Relaxed structures from a DFT study of Rh(hfac)(CO)2 adsorbed on Rh(111) precovered with 4.5 C2H5 per nm²

They can include metastable forms and reference structures, such as a clean host or a free molecule. Learned potentials proposed many of the starting structures, and made any amorphous part.

A slab (C21F6H36O4Rh101), relaxed in rev-vdW-DF2 with the first 50 atoms held:
168
Lattice="13.4753 0 0 -6.7377 11.67 0 0 0 27.5" pbc="T T F"
Rh 0 1.556 6
Rh 2.695 1.556 6
Rh 5.39 1.556 6
Rh 8.085 1.556 6
Rh 10.78 1.556 6
Rh -1.347 3.89 6
Rh 1.348 3.89 6
Rh 4.043 3.89 6
Rh 6.738 3.89 6
Rh 9.433 3.89 6
Rh -2.695 6.224 6
Rh 0 6.224 6
Rh 2.695 6.224 6
Rh 5.39 6.224 6
Rh 8.085 6.224 6
Rh -4.043 8.558 6
Rh -1.347 8.558 6
Rh 1.348 8.558 6
Rh 4.043 8.558 6
Rh 6.738 8.558 6
Rh -5.39 10.892 6
Rh -2.695 10.892 6
Rh 0 10.892 6
Rh 2.695 10.892 6
Rh 5.39 10.892 6
Rh 1.348 0.778 8.2
Rh 4.043 0.778 8.2
Rh 6.738 0.778 8.2
Rh 9.433 0.778 8.2
Rh 12.128 0.778 8.2
Rh 0 3.112 8.2
Rh 2.695 3.112 8.2
Rh 5.39 3.112 8.2
Rh 8.085 3.112 8.2
Rh 10.78 3.112 8.2
Rh -1.347 5.446 8.2
Rh 1.348 5.446 8.2
Rh 4.043 5.446 8.2
Rh 6.738 5.446 8.2
Rh 9.433 5.446 8.2
Rh -2.695 7.78 8.2
Rh 0 7.78 8.2
Rh 2.695 7.78 8.2
Rh 5.39 7.78 8.2
Rh 8.085 7.78 8.2
Rh -4.043 10.114 8.2
Rh -1.347 10.114 8.2
Rh 1.348 10.114 8.2
Rh 4.043 10.114 8.2
Rh 6.738 10.114 8.2
Rh -0.001 0.003 10.36
Rh 5.387 0.009 10.362
Rh 1.347 2.329 10.369
Rh 4.051 2.336 10.366
Rh 6.743 2.328 10.379
Rh 9.434 2.337 10.374
Rh 12.122 2.329 10.37
Rh -0.016 4.666 10.362
Rh 2.693 4.679 10.368
Rh 5.397 4.681 10.365
Rh 8.096 4.659 10.366
Rh 10.779 4.663 10.38
Rh -1.348 7.006 10.364
Rh 1.357 6.998 10.37
Rh 4.044 7.006 10.384
Rh 6.726 7.003 10.362
Rh 9.429 6.997 10.35
Rh -2.684 9.334 10.354
Rh -0.005 9.331 10.358
Rh 2.694 9.336 10.365
Rh 5.384 9.346 10.379
Rh -5.388 9.351 10.385
Rh -4.053 11.665 10.372
Rh 1.358 11.658 10.364
Rh 4.046 11.66 10.391
Rh 8.043 1.528 12.537
Rh -0.007 1.561 12.513
Rh 2.705 1.584 12.534
Rh 10.786 1.575 12.513
Rh 1.35 3.894 12.51
Rh 4.05 3.922 12.499
Rh 6.736 3.896 12.514
Rh -2.698 6.208 12.507
Rh 0 6.242 12.507
Rh 8.092 6.222 12.504
Rh -4.034 8.549 12.506
Rh 4.001 8.546 12.528
Rh 6.744 8.539 12.51
Rh 1.332 8.559 12.514
Rh -2.69 10.889 12.498
Rh -0.039 10.873 12.503
Rh -1.322 3.904 12.647
Rh 2.659 10.903 12.632
Rh 5.355 1.567 12.663
Rh 9.413 3.865 12.674
Rh 2.684 6.215 12.678
Rh 5.419 6.246 12.673
Rh -1.369 8.547 12.665
Rh -5.369 10.894 12.744
Rh 5.368 10.856 12.722
C 9.008 0.016 14.534
H 8.311 0.907 14.486
H 3.508 1.848 14.642
C 4.627 1.834 14.614
C 5.393 10.377 14.588
C -5.128 10.801 14.641
H 0.276 3.414 14.68
C -0.75 3.833 14.664
C 2.5 5.794 14.725
C -1.626 8.539 14.74
C 9.275 3.771 14.769
H 7.107 4.125 14.844
H 1.689 5.056 14.837
C 5.694 6.417 14.752
H 7.896 6.367 14.826
H -3.796 8.315 14.825
Rh -0.072 0.248 14.868
H 9.962 0.413 14.913
H 4.95 2.852 14.899
H -2.901 6.773 14.883
H -1.419 3.047 15.036
H 3.433 5.287 15.006
H -0.409 5.973 14.988
H 7.18 7.993 15.027
H -1.636 9.596 15.043
H 9.963 2.965 15.069
H 9.715 4.732 15.076
H 5.484 5.401 15.121
H 4.889 7.088 15.078
H -0.714 8.072 15.141
H 0.727 10.242 15.115
C -2.875 7.83 15.205
C 7.029 6.922 15.251
H 1.315 7.533 15.304
H 7.6 2.521 15.418
C 7.904 3.575 15.389
O 4.968 9.66 15.431
H -2.048 11.474 15.385
C -0.825 5.088 15.505
H 3.061 7.748 15.525
C 1.675 10.663 15.487
H 6.228 0.688 15.561
C 5.134 0.789 15.589
C 2.244 7.015 15.586
H 2.378 9.836 15.649
O -4.472 10.436 15.557
H -1.857 5.322 15.794
O 1.254 1.489 15.96
O 11.855 0.973 16.123
H -2.966 7.841 16.311
H 7.882 3.958 16.428
H -0.243 4.966 16.439
H 7.107 6.811 16.352
H 1.474 11.125 16.472
H 4.849 1.065 16.621
H 2.148 6.717 16.65
F 2.954 3.382 16.869
C 0.975 2.062 17.057
C 12.031 1.634 17.189
F 9.679 1.287 17.517
C -0.26 2.17 17.702
C 2.205 2.686 17.751
C 10.753 1.923 18.01
F 10.487 3.257 18.002
F 2.984 1.712 18.279
H -0.305 2.705 18.648
F 1.867 3.529 18.753
F 10.907 1.551 19.303

A slab (C21F6H36O4Rh101), relaxed in rev-vdW-DF2 with the first 50 atoms held:
168
Lattice="13.4753 0 0 -6.7377 11.67 0 0 0 27.5" pbc="T T F"
Rh 0 1.556 6
Rh 2.695 1.556 6
Rh 5.39 1.556 6
Rh 8.085 1.556 6
Rh 10.78 1.556 6
Rh -1.347 3.89 6
Rh 1.348 3.89 6
Rh 4.043 3.89 6
Rh 6.738 3.89 6
Rh 9.433 3.89 6
Rh -2.695 6.224 6
Rh 0 6.224 6
Rh 2.695 6.224 6
Rh 5.39 6.224 6
Rh 8.085 6.224 6
Rh -4.043 8.558 6
Rh -1.347 8.558 6
Rh 1.348 8.558 6
Rh 4.043 8.558 6
Rh 6.738 8.558 6
Rh -5.39 10.892 6
Rh -2.695 10.892 6
Rh 0 10.892 6
Rh 2.695 10.892 6
Rh 5.39 10.892 6
Rh 1.348 0.778 8.2
Rh 4.043 0.778 8.2
Rh 6.738 0.778 8.2
Rh 9.433 0.778 8.2
Rh 12.128 0.778 8.2
Rh 0 3.112 8.2
Rh 2.695 3.112 8.2
Rh 5.39 3.112 8.2
Rh 8.085 3.112 8.2
Rh 10.78 3.112 8.2
Rh -1.347 5.446 8.2
Rh 1.348 5.446 8.2
Rh 4.043 5.446 8.2
Rh 6.738 5.446 8.2
Rh 9.433 5.446 8.2
Rh -2.695 7.78 8.2
Rh 0 7.78 8.2
Rh 2.695 7.78 8.2
Rh 5.39 7.78 8.2
Rh 8.085 7.78 8.2
Rh -4.043 10.114 8.2
Rh -1.347 10.114 8.2
Rh 1.348 10.114 8.2
Rh 4.043 10.114 8.2
Rh 6.738 10.114 8.2
Rh 9.432 6.999 10.349
Rh -0.001 0.005 10.362
Rh 5.386 0.007 10.36
Rh 1.347 2.335 10.359
Rh 4.048 2.335 10.363
Rh 6.743 2.328 10.391
Rh 9.435 2.34 10.375
Rh 12.122 2.332 10.37
Rh -2.691 4.662 10.379
Rh -0.01 4.667 10.361
Rh 2.704 4.676 10.382
Rh 5.397 4.68 10.375
Rh 8.096 4.66 10.366
Rh -1.345 7.005 10.361
Rh 1.36 6.997 10.372
Rh 4.044 7.006 10.388
Rh 6.725 7.003 10.361
Rh -2.684 9.334 10.356
Rh -0.008 9.331 10.366
Rh 2.693 9.338 10.364
Rh 5.383 9.349 10.377
Rh -5.391 9.355 10.378
Rh -4.049 11.662 10.372
Rh 1.356 11.66 10.36
Rh 4.047 11.664 10.387
Rh 8.053 1.534 12.546
Rh 0.003 1.576 12.517
Rh 2.686 1.568 12.506
Rh 10.803 1.592 12.511
Rh 1.351 3.897 12.51
Rh 4.047 3.901 12.535
Rh 6.753 3.902 12.513
Rh -2.695 6.224 12.504
Rh 8.099 6.232 12.508
Rh 0.001 6.25 12.506
Rh -4.032 8.541 12.499
Rh 6.74 8.542 12.503
Rh 1.334 8.568 12.518
Rh 4.003 8.557 12.524
Rh -2.696 10.892 12.515
Rh -0.037 10.879 12.499
Rh 5.352 1.572 12.65
Rh -1.31 3.912 12.648
Rh 2.669 10.92 12.626
Rh 9.42 3.887 12.669
Rh 2.684 6.229 12.687
Rh 5.422 6.257 12.674
Rh -1.365 8.564 12.674
Rh -5.372 10.883 12.739
Rh 5.368 10.867 12.719
C 9.06 0.241 14.442
H 8.281 1.088 14.394
H 4.54 3.89 14.472
C 5.352 10.43 14.587
C -5.294 10.567 14.628
C 5.064 1.749 14.719
C -0.789 3.99 14.681
C 5.714 6.503 14.746
H 9.985 0.749 14.771
H 0.237 3.584 14.791
C 9.309 3.944 14.765
H 7.108 4.074 14.831
C 2.474 6.053 14.769
H 7.917 6.431 14.811
C -1.645 8.642 14.751
H -2.614 10.59 14.801
Rh -0.048 0.249 14.854
H 1.68 5.31 14.943
H -0.292 6.106 14.882
H 4.518 0.857 15.042
H 9.702 4.945 15
H -2.54 8.031 14.96
H 7.22 8.068 14.955
H 6.084 1.711 15.124
H 3.231 2.844 15.149
C 4.319 2.995 15.131
H -1.476 3.242 15.095
H 10.044 3.198 15.096
H 3.414 5.614 15.119
H 4.92 7.196 15.056
H 1.291 7.866 15.079
H 1.065 10.259 15.144
H 5.503 5.508 15.16
C 7.056 7.011 15.217
H -0.768 8.132 15.173
H -0.881 10.632 15.212
C -1.797 10.035 15.308
C 7.968 3.713 15.437
C -0.916 5.329 15.367
H -1.949 5.704 15.373
H 3.025 8.069 15.392
C 2.188 7.36 15.477
O 4.937 9.74 15.459
O -4.826 9.96 15.531
C 1.833 10.948 15.52
H 7.792 2.65 15.644
H 2.672 10.347 15.893
O 11.905 1.106 16.06
O 1.356 1.29 16.052
H 4.635 3.367 16.124
H 7.14 6.945 16.321
H 7.911 4.253 16.401
H -0.575 5.267 16.421
H -2.086 10.013 16.377
H 1.406 11.501 16.376
H 2.009 7.186 16.558
C 12.106 1.666 17.18
C 1.091 1.759 17.2
F 9.731 1.488 17.463
F 3.414 1.459 17.694
C -0.155 1.981 17.794
F 10.653 3.434 17.835
F 2.604 3.49 17.821
C 10.832 2.089 17.945
C 2.327 2.173 18.03
H -0.181 2.406 18.794
F 10.922 1.802 19.265
F 2.12 2.016 19.358

A slab (C21F6H36O4Rh101), relaxed in rev-vdW-DF2 with the first 50 atoms held:
168
Lattice="13.4753 0 0 -6.7377 11.67 0 0 0 27.5" pbc="T T F"
Rh 0 1.556 6
Rh 2.695 1.556 6
Rh 5.39 1.556 6
Rh 8.085 1.556 6
Rh 10.78 1.556 6
Rh -1.347 3.89 6
Rh 1.348 3.89 6
Rh 4.043 3.89 6
Rh 6.738 3.89 6
Rh 9.433 3.89 6
Rh -2.695 6.224 6
Rh 0 6.224 6
Rh 2.695 6.224 6
Rh 5.39 6.224 6
Rh 8.085 6.224 6
Rh -4.043 8.558 6
Rh -1.347 8.558 6
Rh 1.348 8.558 6
Rh 4.043 8.558 6
Rh 6.738 8.558 6
Rh -5.39 10.892 6
Rh -2.695 10.892 6
Rh 0 10.892 6
Rh 2.695 10.892 6
Rh 5.39 10.892 6
Rh 1.348 0.778 8.2
Rh 4.043 0.778 8.2
Rh 6.738 0.778 8.2
Rh 9.433 0.778 8.2
Rh 12.128 0.778 8.2
Rh 0 3.112 8.2
Rh 2.695 3.112 8.2
Rh 5.39 3.112 8.2
Rh 8.085 3.112 8.2
Rh 10.78 3.112 8.2
Rh -1.347 5.446 8.2
Rh 1.348 5.446 8.2
Rh 4.043 5.446 8.2
Rh 6.738 5.446 8.2
Rh 9.433 5.446 8.2
Rh -2.695 7.78 8.2
Rh 0 7.78 8.2
Rh 2.695 7.78 8.2
Rh 5.39 7.78 8.2
Rh 8.085 7.78 8.2
Rh -4.043 10.114 8.2
Rh -1.347 10.114 8.2
Rh 1.348 10.114 8.2
Rh 4.043 10.114 8.2
Rh 6.738 10.114 8.2
Rh 10.781 0.001 10.343
Rh 0.011 0 10.406
Rh 2.694 0.01 10.358
Rh 5.387 0.01 10.363
Rh 8.081 0.005 10.371
Rh -1.336 2.323 10.366
Rh 1.355 2.328 10.393
Rh 4.033 2.339 10.394
Rh 6.738 2.328 10.362
Rh 9.418 2.334 10.368
Rh -2.686 4.666 10.365
Rh -0.001 4.676 10.367
Rh 2.697 4.663 10.355
Rh 5.379 4.663 10.358
Rh 8.08 4.679 10.361
Rh -4.047 7.01 10.367
Rh -1.344 7.015 10.391
Rh 1.34 7.001 10.366
Rh 4.042 7.012 10.367
Rh 6.73 7.003 10.388
Rh -2.699 9.345 10.365
Rh 2.701 9.332 10.358
Rh 5.386 9.335 10.366
Rh -5.398 9.353 10.373
Rh 0.001 9.355 10.357
Rh 10.739 1.535 12.5
Rh 5.41 1.571 12.521
Rh -1.389 3.886 12.538
Rh 1.372 3.942 12.501
Rh 6.764 3.886 12.504
Rh 9.412 3.888 12.512
Rh -2.698 6.228 12.508
Rh 2.675 6.265 12.497
Rh 1.366 8.546 12.507
Rh -4.043 8.553 12.519
Rh 6.752 8.553 12.51
Rh -2.698 10.905 12.489
Rh 2.675 10.898 12.486
Rh 5.38 10.9 12.53
Rh 4.08 3.942 12.622
Rh 5.406 6.225 12.55
Rh -1.335 8.559 12.557
Rh -0.014 10.857 12.623
Rh 8.071 1.534 12.68
Rh -0.053 1.619 12.66
Rh 2.708 1.606 12.729
Rh -0.001 6.22 12.687
Rh 8.116 6.232 12.667
Rh 4.059 8.596 12.673
Rh -5.403 10.914 12.733
C -0.456 2.681 14.444
H -1.382 3.37 14.383
H 4.984 5.932 14.421
C 4.578 4.859 14.454
H -1.273 9.107 14.456
C -0.494 9.945 14.466
C 2.602 1.838 14.636
C 4.292 9.304 14.639
H 4.934 10.219 14.621
C -5.607 10.778 14.631
H 0.386 3.347 14.692
C 8.008 1.481 14.773
C -0.128 6.21 14.781
C 8.276 6.314 14.755
Rh -3.734 11.544 14.85
H 6.527 4.021 14.929
H 3.585 4.995 14.908
H 1.301 8.743 14.867
H 3.287 9.635 14.938
H -1.063 10.773 14.916
H 7.251 0.731 15.04
H 9.022 4.269 15.009
H -0.867 5.435 15.038
H -0.579 7.179 15.032
H 8.582 7.345 14.997
H 7.612 2.463 15.057
H 10.275 5.533 15.142
H 7.244 6.17 15.106
H 9.778 0.258 15.178
H 10.065 2.013 15.205
H 1.961 6.688 15.223
C 5.502 4.054 15.344
C 0.668 9.518 15.344
H 12.06 0.938 15.39
H 1.553 4.966 15.417
C 9.221 5.299 15.367
H 5.875 7.981 15.366
C 9.333 1.228 15.454
O 2.453 2.611 15.522
H 5.151 3.021 15.475
C 1.168 5.989 15.538
O 7.201 10.438 15.548
C -0.727 1.758 15.63
C 4.868 8.326 15.647
H 1.313 10.375 15.584
H 4.217 7.449 15.78
O -3.429 9.716 15.89
H 0.212 1.32 15.986
O 4.509 0.682 16.127
H 5.581 4.515 16.348
H 0.308 9.087 16.298
H -1.161 2.333 16.469
H 9.117 5.279 16.47
H 9.212 1.234 16.556
H 1.006 6.146 16.623
H 4.964 8.823 16.63
F -2.322 7.321 16.99
C -2.894 9.623 17.036
C 4.808 0.201 17.264
F 6.672 1.652 17.6
F -4.355 7.831 17.622
C -3.069 8.23 17.673
C -2.185 10.589 17.759
C 5.528 1.214 18.179
F 4.739 2.29 18.393
H -1.842 10.34 18.758
F -2.673 8.184 18.965
F 5.856 0.695 19.383

A slab (C21F6H36O4Rh101), relaxed in rev-vdW-DF2 with the first 50 atoms held:
168
Lattice="13.4753 0 0 -6.7377 11.67 0 0 0 27.5" pbc="T T F"
Rh 0 1.556 6
Rh 2.695 1.556 6
Rh 5.39 1.556 6
Rh 8.085 1.556 6
Rh 10.78 1.556 6
Rh -1.347 3.89 6
Rh 1.348 3.89 6
Rh 4.043 3.89 6
Rh 6.738 3.89 6
Rh 9.433 3.89 6
Rh -2.695 6.224 6
Rh 0 6.224 6
Rh 2.695 6.224 6
Rh 5.39 6.224 6
Rh 8.085 6.224 6
Rh -4.043 8.558 6
Rh -1.347 8.558 6
Rh 1.348 8.558 6
Rh 4.043 8.558 6
Rh 6.738 8.558 6
Rh -5.39 10.892 6
Rh -2.695 10.892 6
Rh 0 10.892 6
Rh 2.695 10.892 6
Rh 5.39 10.892 6
Rh 1.348 0.778 8.2
Rh 4.043 0.778 8.2
Rh 6.738 0.778 8.2
Rh 9.433 0.778 8.2
Rh 12.128 0.778 8.2
Rh 0 3.112 8.2
Rh 2.695 3.112 8.2
Rh 5.39 3.112 8.2
Rh 8.085 3.112 8.2
Rh 10.78 3.112 8.2
Rh -1.347 5.446 8.2
Rh 1.348 5.446 8.2
Rh 4.043 5.446 8.2
Rh 6.738 5.446 8.2
Rh 9.433 5.446 8.2
Rh -2.695 7.78 8.2
Rh 0 7.78 8.2
Rh 2.695 7.78 8.2
Rh 5.39 7.78 8.2
Rh 8.085 7.78 8.2
Rh -4.043 10.114 8.2
Rh -1.347 10.114 8.2
Rh 1.348 10.114 8.2
Rh 4.043 10.114 8.2
Rh 6.738 10.114 8.2
Rh 1.35 7.001 10.348
Rh 5.385 0.006 10.373
Rh 10.784 0.008 10.369
Rh 1.348 2.341 10.373
Rh 4.049 2.325 10.365
Rh 6.736 2.332 10.376
Rh 9.437 2.33 10.373
Rh 12.123 2.326 10.368
Rh -2.69 4.672 10.354
Rh 0.007 4.663 10.374
Rh 2.689 4.66 10.368
Rh 5.387 4.669 10.353
Rh 8.088 4.671 10.374
Rh -1.348 7.01 10.372
Rh 4.046 7.007 10.37
Rh 6.751 7.001 10.365
Rh 9.426 7.004 10.367
Rh -5.389 9.345 10.369
Rh -2.686 9.332 10.371
Rh -0.006 9.336 10.373
Rh 2.705 9.332 10.37
Rh 5.384 9.333 10.373
Rh -6.731 11.666 10.366
Rh -4.051 11.664 10.372
Rh 1.35 11.664 10.36
Rh 0.004 1.554 12.514
Rh 2.705 1.553 12.514
Rh 8.09 1.55 12.525
Rh -1.338 3.892 12.515
Rh 4.05 3.886 12.512
Rh 6.738 3.894 12.523
Rh 9.436 3.896 12.52
Rh -2.698 6.224 12.514
Rh 0.008 6.217 12.521
Rh 2.698 6.224 12.516
Rh 5.394 6.223 12.511
Rh -4.038 8.552 12.512
Rh 1.353 8.559 12.515
Rh 6.739 8.559 12.514
Rh -2.687 10.891 12.522
Rh 0 10.891 12.523
Rh 2.701 10.895 12.524
Rh 5.392 10.898 12.514
Rh 5.408 1.557 12.691
Rh 10.787 1.579 12.686
Rh 1.361 3.887 12.682
Rh 8.079 6.222 12.684
Rh -1.323 8.537 12.692
Rh 4.047 8.559 12.674
Rh -5.388 10.889 12.671
C 5.43 1.625 14.785
C 10.864 1.718 14.775
C 1.415 3.788 14.775
C 8.054 6.307 14.777
C -1.249 8.396 14.78
C 4.07 8.488 14.763
C -5.393 10.924 14.764
H 1.22 0.315 15.043
H 1.517 2.717 15.021
H 5.362 2.696 15.039
H 9.744 3.579 15.032
H -1.96 3.793 15.04
H 0.026 6.632 15.006
H 7.836 7.361 15.023
H 3.413 7.645 15.034
H 5.105 8.217 15.042
H 2.675 10.155 15.028
H -3.222 10.805 14.977
H 10.059 1.046 15.114
H 4.489 1.142 15.097
H 11.835 1.277 15.064
H 7.583 1.464 15.129
H 0.415 4.123 15.099
H 3.52 4.258 15.129
H 7.222 4.318 15.143
H 2.444 5.677 15.148
H 9.093 6.092 15.08
H -2.186 7.886 15.062
H 0.905 8.184 15.102
H -1.3 9.441 15.126
H 7.175 10.374 15.076
H 6.022 5.633 15.223
H -4.059 9.246 15.161
H -0.016 11.577 15.204
C 10.699 3.112 15.348
H 4.385 10.573 15.31
C 6.636 0.983 15.442
C 2.514 4.609 15.422
C -0.046 7.681 15.36
C 3.635 9.775 15.433
C -4.141 10.327 15.371
C 7.069 5.369 15.452
H 6.576 1.073 16.545
H 10.689 3.094 16.456
H 2.455 4.551 16.527
H -0.106 7.642 16.467
H 3.478 9.627 16.518
H -4.119 10.464 16.469
H 7.187 5.397 16.554
F 2.525 1.457 17.282
F 9.371 0.386 17.678
O 8.958 7.652 17.857
C 8.031 8.327 17.939
O 4.832 6.947 17.957
C 5.492 7.885 18.019
Rh 6.54 9.403 18.12
F 1.21 2.918 18.237
O -5.776 11.085 18.21
C 0.532 0.61 18.282
C 1.671 1.65 18.31
C 12.687 1.054 18.385
H -0.978 2.121 18.446
O 4.885 10.57 18.395
C 11.609 0.17 18.465
C 10.19 0.729 18.696
F 10.176 2.077 18.802
F 2.373 1.529 19.46
F 9.674 0.22 19.835

A slab (C21F6H36O4Rh101), relaxed in rev-vdW-DF2 with the first 50 atoms held:
168
Lattice="13.4753 0 0 -6.7377 11.67 0 0 0 30" pbc="T T F"
Rh 0 1.556 6
Rh 2.695 1.556 6
Rh 5.39 1.556 6
Rh 8.085 1.556 6
Rh 10.78 1.556 6
Rh -1.347 3.89 6
Rh 1.348 3.89 6
Rh 4.043 3.89 6
Rh 6.738 3.89 6
Rh 9.433 3.89 6
Rh -2.695 6.224 6
Rh 0 6.224 6
Rh 2.695 6.224 6
Rh 5.39 6.224 6
Rh 8.085 6.224 6
Rh -4.043 8.558 6
Rh -1.347 8.558 6
Rh 1.348 8.558 6
Rh 4.043 8.558 6
Rh 6.738 8.558 6
Rh -5.39 10.892 6
Rh -2.695 10.892 6
Rh 0 10.892 6
Rh 2.695 10.892 6
Rh 5.39 10.892 6
Rh 1.348 0.778 8.2
Rh 4.043 0.778 8.2
Rh 6.738 0.778 8.2
Rh 9.433 0.778 8.2
Rh 12.128 0.778 8.2
Rh 0 3.112 8.2
Rh 2.695 3.112 8.2
Rh 5.39 3.112 8.2
Rh 8.085 3.112 8.2
Rh 10.78 3.112 8.2
Rh -1.347 5.446 8.2
Rh 1.348 5.446 8.2
Rh 4.043 5.446 8.2
Rh 6.738 5.446 8.2
Rh 9.433 5.446 8.2
Rh -2.695 7.78 8.2
Rh 0 7.78 8.2
Rh 2.695 7.78 8.2
Rh 5.39 7.78 8.2
Rh 8.085 7.78 8.2
Rh -4.043 10.114 8.2
Rh -1.347 10.114 8.2
Rh 1.348 10.114 8.2
Rh 4.043 10.114 8.2
Rh 6.738 10.114 8.2
Rh 2.693 0.004 10.374
Rh 5.395 0.004 10.352
Rh 13.471 0.001 10.36
Rh -1.343 2.341 10.372
Rh 1.359 2.333 10.366
Rh 4.035 2.336 10.37
Rh 6.736 2.342 10.371
Rh 9.437 2.333 10.35
Rh -2.684 4.662 10.374
Rh -0.005 4.664 10.375
Rh 2.696 4.678 10.373
Rh 5.398 4.665 10.372
Rh 8.079 4.666 10.371
Rh -1.341 7.009 10.369
Rh 1.356 6.997 10.369
Rh 4.034 6.999 10.373
Rh 6.732 7.007 10.367
Rh 9.433 6.995 10.353
Rh -2.692 9.334 10.365
Rh -0.006 9.327 10.368
Rh 2.694 9.345 10.375
Rh 5.396 9.325 10.37
Rh 8.08 9.333 10.371
Rh 1.355 11.664 10.369
Rh 4.038 11.663 10.376
Rh 0.014 1.551 12.518
Rh 5.4 1.558 12.515
Rh 8.089 1.553 12.514
Rh 10.785 1.55 12.524
Rh 1.354 3.879 12.518
Rh 4.049 3.891 12.519
Rh 9.438 3.89 12.519
Rh -2.692 6.223 12.517
Rh -0.004 6.22 12.516
Rh 5.394 6.229 12.516
Rh 8.09 6.228 12.515
Rh -4.038 8.55 12.51
Rh 1.344 8.557 12.515
Rh 4.042 8.557 12.52
Rh -5.394 10.893 12.528
Rh -2.687 10.888 12.509
Rh 0 10.89 12.515
Rh 5.391 10.885 12.52
Rh 2.712 1.546 12.681
Rh -1.346 3.876 12.688
Rh 6.761 3.884 12.684
Rh 2.7 6.215 12.683
Rh -1.353 8.559 12.675
Rh 6.756 8.56 12.685
Rh 2.693 10.891 12.693
C 3.07 1.391 14.743
C -1.386 3.869 14.785
C 6.841 3.923 14.775
C 2.616 6.17 14.774
C 6.882 8.453 14.776
C -1.511 8.645 14.762
C 2.557 10.926 14.783
H 4.055 1.855 14.927
H 3.166 0.312 14.954
H 10.706 2.192 15.028
H 9.006 3.867 15.04
H 6.714 4.984 15.044
H 1.686 5.63 15.02
H 7.434 7.524 15.001
H -2.492 8.201 15.005
H -1.547 9.719 15.014
H 1.572 10.491 15.025
H 9.267 0.323 15.054
H 5.945 3.37 15.1
H -0.371 4.165 15.097
H -2.081 4.682 15.055
H 2.489 7.222 15.073
H 5.837 8.32 15.097
H 12.417 1.755 15.228
H 8.209 2.273 15.173
H 3.956 4.491 15.156
H 4.747 6.085 15.221
H -0.343 6.864 15.241
H 0.599 8.375 15.242
H 3.731 9.14 15.228
H -4.876 9.733 15.197
H 7.042 10.6 15.171
H 4.663 10.656 15.275
C 11.679 2.55 15.414
H 1.853 3.093 15.375
C 8.095 3.348 15.395
H 1.021 1.521 15.46
C 3.814 5.545 15.454
C -0.384 7.939 15.487
C 7.529 9.649 15.451
C 3.681 10.209 15.502
C 1.99 2.022 15.6
H 11.567 2.653 16.513
H 8.075 3.456 16.499
H 3.689 5.56 16.555
H -0.509 8.02 16.585
H 7.457 9.56 16.552
H 3.539 10.26 16.6
H 2.255 1.939 16.672
F -2.945 10.721 17.318
F -3.531 8.644 17.668
C -3.193 9.802 18.277
H -1.723 7.579 18.678
F -4.258 10.222 18.992
F -0.18 5.919 19.234
C -1.961 9.645 19.19
C -1.325 8.404 19.261
F 1.746 6.9 19.549
O -1.657 10.725 19.788
C 0.483 6.799 20.016
C -0.185 8.188 20.037
O 0.425 9.01 20.792
Rh -0.089 10.967 21.073
C 6.196 1.068 21.324
F 0.537 6.287 21.264
O 5.921 2.174 21.472
C 1.319 11.202 22.244
O 2.19 11.344 22.979
